Simulation summary

At the r2SCAN with semicore states level, a Ga atom (bonded to 5 O at 1.87 to 2.04 Å) in Ga2O3 in the amorphous phase (pristine, quenched model 8) (remark: such values missed their lab check; a learned potential made the glass; the sign means little, as η is near 1) shows a quadrupole interaction constant C_Q of the ⁷¹Ga nucleus of 9.1 MHz.
According to LAK on r2SCAN geometries, a Ga atom (bonded to 4 O at 1.84 to 1.89 Å) (the higher in coupling of 2 such) in non-crystalline Ga-Zn oxide of metal composition Ga:Zn = 5:1 (pristine, quenched model 7) (remark: such values missed their lab check; a learned potential made the glass) has a quadrupole interaction constant C_Q of the ⁷¹Ga nucleus of 15.1 MHz.
At the LAK on r2SCAN geometries level, a Ga atom (bonded to 4 O; 3.68 Å from the defect) at an O vacancy with one H 3.0 Å away (charge -1; as H on metal; the missing O was bonded to 2 Ga and 1 Zn; the metals nearest to the vacant site are Zn at 1.8 Å, In at 2.0 Å, In at 2.5 Å, Ga at 3.3 Å and Ga at 3.5 Å) in a-InGaZnO (In:Ga:Zn = 2:3:1) (remark: such values missed their lab check; a learned potential made the glass; metals trap two of the electrons, and in HSE06 such forms are almost never as stable as charge +1; includes a lasting rearrangement of the glass) shows a quadrupole interaction constant C_Q of the ⁷¹Ga nucleus of -16.5 MHz.
According to r2SCAN with semicore states, a Ga atom (bonded to 5 O at 1.88 to 2.03 Å) in a-InGaZnO (In:Ga:Zn = 1:4:1) (pristine, quenched model 8) (remark: such values missed their lab check; a learned potential made the glass; the sign means little, as η is near 1) has a quadrupole interaction constant C_Q of the ⁷¹Ga nucleus of -21.9 MHz.
According to HSE06 on r2SCAN geometries, a Ga atom (bonded to 4 O; 2.90 Å from the defect) at an O vacancy holding one H (charge +1; as H on metal; the missing O was bonded to 1 In and 2 Ga; nearest metals Ga at 1.9 Å, In at 2.2 Å, Ga at 2.3 Å, Ga at 3.1 Å and Ga at 3.7 Å) in non-crystalline In-Ga oxide of metal composition In:Ga = 1:2 (remark: such values missed their lab check; a learned potential made the glass) has a quadrupole interaction constant C_Q of the ⁷¹Ga nucleus of -6.9 MHz.
According to HSE06 on r2SCAN geometries, a Ga atom (bonded to 4 O; 2.46 Å from the defect) at interstitial H (charge -1; as a hydroxyl; nearest metals In at 2.4 Å, Ga at 2.5 Å, In at 2.5 Å, In at 2.6 Å and Zn at 2.7 Å) in amorphous In-Ga-Zn oxide (In:Ga:Zn = 4:1:1) (remark: such values missed their lab check; a learned potential made the glass; it may ionize in a larger cell; metals trap two of the electrons, and in HSE06 such forms are almost never as stable as charge +1; includes a lasting rearrangement of the glass; the sign means little, as η is near 1) has a quadrupole interaction constant C_Q of the ⁷¹Ga nucleus of -4.6 MHz.
According to LAK on r2SCAN geometries, a Ga atom (bonded to 5 O; 3.25 Å from the defect) at interstitial H (charge -1; as a hydroxyl; nearest metals Ga at 2.2 Å, Ga at 2.3 Å, In at 2.7 Å, Ga at 3.3 Å and Ga at 3.6 Å) in non-crystalline In-Ga oxide of metal composition In:Ga = 1:5 (remark: such values missed their lab check; a learned potential made the glass; the structure isn't a minimum in HSE06; it may ionize in a larger cell; metals trap two of the electrons, and in HSE06 such forms are almost never as stable as charge +1) has a quadrupole interaction constant C_Q of the ⁷¹Ga nucleus of 15.5 MHz.
According to r2SCAN with semicore states, a Ga atom (bonded to 4 O at 1.79 to 1.90 Å) in a-InGaZnO (In:Ga:Zn = 3:2:1) (pristine, quenched model 4) (remark: such values missed their lab check; a learned potential made the glass) has a quadrupole interaction constant C_Q of the ⁷¹Ga nucleus of 23.9 MHz.
At the HSE06 on r2SCAN geometries level, a Ga atom (bonded to 4 O; 3.34 Å from the defect) at an O vacancy holding one H (charge -1; as H on metal; the missing O was bonded to 1 In, 1 Ga and 1 Zn; nearest metals Zn at 1.7 Å, Ga at 1.7 Å, In at 2.3 Å, In at 2.8 Å and Zn at 3.2 Å) in a-InGaZnO (In:Ga:Zn = 2:1:3) (remark: such values missed their lab check; a learned potential made the glass; it may ionize in a larger cell; metals trap two of the electrons, and in HSE06 such forms are almost never as stable as charge +1) shows a quadrupole interaction constant C_Q of the ⁷¹Ga nucleus of 19.2 MHz.
According to LAK on r2SCAN geometries, a Ga atom (bonded to 4 O; 3.92 Å from the defect) at an O vacancy (charge +2; the missing O was bonded to 4 In; nearest metals In at 2.2 Å, In at 2.5 Å, In at 2.6 Å, In at 2.7 Å and In at 3.1 Å) in a-InGaZnO (In:Ga:Zn = 3:1:1) (remark: such values missed their lab check; a learned potential made the glass) has a quadrupole interaction constant C_Q of the ⁷¹Ga nucleus of -12.0 MHz.
At the LAK on r2SCAN geometries level, a Ga atom (bonded to 4 O at 1.81 to 1.94 Å) in non-crystalline Ga-Zn oxide of metal composition Ga:Zn = 2:1 (pristine, quenched model 4) (remark: such values missed their lab check; a learned potential made the glass) shows a quadrupole interaction constant C_Q of the ⁷¹Ga nucleus of 23.2 MHz.
According to r²SCAN, a Ga atom (neighbours O at 1.83, 1.87, 1.88 and 2.03 Å; nearest metal Zn at 2.89 Å; 2.4 Å from the defect) at interstitial H (charge +1; as a hydroxyl; nearest metals Ga at 2.4 Å, Ga at 2.4 Å, Zn at 2.5 Å, Zn at 2.6 Å and Zn at 2.9 Å) in amorphous Ga-Zn oxide (Ga:Zn = 1:1) (remark: such values missed their lab check; a learned potential made the glass) has a quadrupole interaction constant C_Q of the ⁷¹Ga nucleus of 28.0 MHz and an electric field gradient asymmetry parameter of 0.88.
At the HSE06 on r2SCAN geometries level, a Ga atom (neighbours O at 1.87, 1.90, 2.04 and 2.04 Å; H at 1.66 Å; nearest metal Zn at 2.96 Å; 1.66 Å from the defect) at interstitial H (charge -1; as H on metal; nearest metals Ga at 1.7 Å, Zn at 1.7 Å, Ga at 2.6 Å, Zn at 2.9 Å and Zn at 3.3 Å) in non-crystalline Ga-Zn oxide of metal composition Ga:Zn = 1:2 (remark: such values missed their lab check; a learned potential made the glass; usually not the lowest form at this charge) shows a quadrupole interaction constant C_Q of the ⁷¹Ga nucleus of -7.2 MHz and an electric field gradient asymmetry parameter of 0.65.
At the HSE06 on r2SCAN geometries level, a Ga atom (bonded to 5 O; to 4 O without the defect; 2.47 Å from the defect) at interstitial H (charge -1; as a hydroxyl; nearest metals In at 2.4 Å, Ga at 2.4 Å, Ga at 2.5 Å, Ga at 2.8 Å and Ga at 3.1 Å) in non-crystalline In-Ga oxide of metal composition In:Ga = 1:1 (remark: such values missed their lab check; a learned potential made the glass; it may ionize in a larger cell; metals trap two of the electrons, and in HSE06 such forms are almost never as stable as charge +1) shows a quadrupole interaction constant C_Q of the ⁷¹Ga nucleus of -13.5 MHz.
At the r²SCAN level, a Ga atom (bonded to 4 O; 3.59 Å from the defect) at an O vacancy (charge 0; the missing O was bonded to 1 In and 2 Ga; nearest metals Ga at 1.4 Å, Ga at 1.5 Å, In at 3.3 Å, In at 3.4 Å and Ga at 3.5 Å) in a-InGaZnO (In:Ga:Zn = 1:2:1) (remark: such values missed their lab check; a learned potential made the glass; includes a lasting rearrangement of the glass) shows a quadrupole interaction constant C_Q of the ⁷¹Ga nucleus of 22.8 MHz and an electric field gradient asymmetry parameter of 0.57.
At the r2SCAN with semicore states level, a Ga atom (bonded to 4 O at 1.81 to 1.95 Å) (the lower in coupling of 2 such) in amorphous In-Ga-Zn oxide (In:Ga:Zn = 2:1:1) (defect-free, quenched sample 8) (remark: such values missed their lab check; a learned potential made the glass) shows a quadrupole interaction constant C_Q of the ⁷¹Ga nucleus of 16.4 MHz.
According to r2SCAN with semicore states, a Ga atom (bonded to 4 O at 1.80 to 1.88 Å) in non-crystalline In-Ga oxide of metal composition In:Ga = 3:1 (pristine, quenched model 7) (remark: such values missed their lab check; a learned potential made the glass) has a quadrupole interaction constant C_Q of the ⁷¹Ga nucleus of 19.4 MHz.
At the LAK on r2SCAN geometries level, a Ga atom (bonded to 4 O at 1.77 to 1.89 Å) in a-InGaZnO (In:Ga:Zn = 1:3:6) (pristine, quenched model 6) (remark: such values missed their lab check; a learned potential made the glass) shows a quadrupole interaction constant C_Q of the ⁷¹Ga nucleus of -19.4 MHz.
According to r²SCAN, a Ga atom (bonded to 4 O; 3.33 Å from the defect) at interstitial H (charge +1; as a hydroxyl; nearest metals Ga at 2.5 Å, Ga at 2.5 Å, Ga at 3.3 Å, Zn at 3.4 Å and Ga at 3.5 Å) in a-InGaZnO (In:Ga:Zn = 1:3:2) (remark: such values missed their lab check; a learned potential made the glass) has a quadrupole interaction constant C_Q of the ⁷¹Ga nucleus of 20.2 MHz and an electric field gradient asymmetry parameter of 0.65.